Calculated properties

compound	case	functional	remark	result
gaseous TiF4(C2H4)	name: (ethylene)tetrafluorotitanium	binary-encounter-Bethe (BEB) theory on G0W0 levels//ωB97X-D3(BJ)	not checked against measurements	maximum total electron-impact ionization cross section 12.9 Å²; incident electron energy at maximum ionization cross section 100 eV
gaseous Mo(C2H4)(CO)3	name: tricarbonyl(ethylene)molybdenum	binary-encounter-Bethe (BEB) theory on G0W0 levels//ωB97X-D3(BJ)	not checked against measurements	maximum total electron-impact ionization cross section 21.6 Å²; incident electron energy at maximum ionization cross section 78 eV
gaseous RhBr3	name: rhodium tribromide	binary-encounter-Bethe (BEB) theory on G0W0 levels//ωB97X-D3(BJ)	not checked against measurements; a ground state's spin is unsure	maximum total electron-impact ionization cross section 18.6 Å²; incident electron energy at maximum ionization cross section 66 eV
gaseous SiMeCl2	name: dichloro(methyl)silicon	binary-encounter-Bethe (BEB) theory on Hartree-Fock orbitals with an ωB97M-V threshold	this method missed its lab check	maximum total electron-impact ionization cross section 12.0 Å²
gaseous Hf(OH)2	name: dihydroxohafnium	binary-encounter-Bethe (BEB) theory on G0W0 levels//ωB97X-D3(BJ)	not checked against measurements	maximum total electron-impact ionization cross section 9.87 Å²; incident electron energy at maximum ionization cross section 68 eV
gaseous TeO2(OH)2	name: dihydroxodioxotellurium	binary-encounter-Bethe (BEB) theory on Hartree-Fock orbitals with an ωB97M-V threshold	this method missed its lab check	maximum total electron-impact ionization cross section 9.05 Å²
gaseous AsMe	name: methylarsenic	binary-encounter-Bethe (BEB) theory on G0W0 levels//ωB97X-D3(BJ)	this method missed its lab check	maximum total electron-impact ionization cross section 7.68 Å²
gaseous GaCl2(OiPr)	name: dichloro(isopropoxo)gallium	binary-encounter-Bethe (BEB) theory on G0W0 levels//ωB97X-D3(BJ)	this method missed its lab check	maximum total electron-impact ionization cross section 19.2 Å²